## adsorbate-free Cu(111), C atom (in C4O4W; bonded to O and W; one of 2 alike) of the adsorbed product of the step W(CO)5* → W(CO)4* + CO* (earlier: W(CO)6 dissociates at its bond to CO), adsorbate coverage of 1.14 per nm²
RPBE ΔSCF on r2SCAN+rVV10 geometries results
remark: its lab check passed, but had no case like this; the product may have lower forms
BE(C 1s) relative to the Fermi edge with single-line experimental calibration: 285.33 eV

## amorphous gallium-zinc oxide (2:1 Ga:Zn), Ga atom (bonded to 4 O; 3.15 Å from the defect) at interstitial H (charge -1; as H on metal; nearest metals Ga at 1.5 Å, Ga at 2.5 Å, Ga at 2.8 Å, Ga at 3.0 Å and Ga at 3.1 Å)
r2SCAN meta-GGA results
remark: such values missed their lab check; a learned potential made the glass; usually not the lowest form at this charge
C_Q (e²qQ/h) of ⁷¹Ga: 17.2 MHz
electric-field-gradient (EFG) asymmetry η: 0.85

## HZO (HfZrO₄) (#7), Sr_Hf-Si_Hf, polar orthorhombic phase, Hf and Zr in alternate (001) planes, charge -1, spin 1/2, about C1 symmetry, nucleus: Zr with 7 O at 2.06 to 2.34 Å, 2.15 Å from the atom with the most spin
HSE06 hybrid DFT results
remark: this charge is never the stable one; the isotropic part is numerically unsure by about 3 MHz; the isotropic part lacks core polarization
a_iso(⁹¹Zr): 0.10 MHz

## defect complex of C_O and H near the interface of amorphous Al₂O₃ on amorphous InGaZn₄O₇, 0.3 Å into the a-Al₂O₃ from interface 1
TASK results
remark: one site in one model; a metastable level in HSE06; the passivant doesn't stay bonded at the defect; includes a wider rearrangement of the stack; an unsure charge correction; the same calculation in HSE06 missed its lab check
Fermi level above the amorphous InGaZn₄O₇ VBM at which charge states +6 and +5 have equal formation energy: 0.95 eV